Calculated properties

Lu₂ScCuO₆ (space group P-1, no. 2) | r2SCAN meta-GGA | volume: 11.8 Å³/atom
Cu₂AlBS₄ (space group C2, no. 5) | DFT (PBEsol) | volume: 15.9 Å³/atom
CrRu₅Al₄ (space group P4/mmm, no. 123) | DFT (PBEsol) | volume: 13.0 Å³/atom
Si₂CGe (space group C2/m, no. 12) | DFT (PBEsol) | volume: 15.8 Å³/atom
W₆Fe₇ (space group R-3m, no. 166) | PET-OMat-S (machine-learned potential) | volume: 13.0 Å³/atom
AlGa₃S₄F₄ (space group P3m1, no. 156) | PET-MAD-S 1.6+D3(BJ) (machine-learned potential) | volume: 19.0 Å³/atom
ordered In₀.₅Ga₀.₅S (space group I4/mcm, no. 140) | PET-OMat-S (machine-learned potential) | volume: 24.1 Å³/atom
TaFe (space group Pm-3m, no. 221) | PET-OMat-S (machine-learned potential) | volume: 14.4 Å³/atom
Hf₂Pt₄Se₈TeS₃ (space group P1, no. 1) | rev-vdW-DF2 | volume: 22.7 Å³/atom
CoAl (space group P213) | HSE06 hybrid DFT | volume: 11.7 Å³/atom
Nb3Si2 (space group P4/mbm) | DFT (PBEsol) | volume: 15.6 Å³/atom
Hf₅W (space group Cmmm, no. 65) | r²SCAN-L | volume: 21.2 Å³/atom
LaZnNiGe₂ (space group I-4m2, no. 119) | DFT (PBEsol) | volume: 17.7 Å³/atom
ordered Cs₀.₅K₀.₅S (space group P-62m, no. 189) | r2SCAN meta-GGA | volume: 35.8 Å³/atom
Sr₂Ni₂SnSi₃ (space group Cm, no. 8) | SevenNet-0 (machine-learned potential) | volume: 20.1 Å³/atom
Cd2Zn4S3Se3 (space group Cm) | DFT (PBEsol) | volume: 22.6 Å³/atom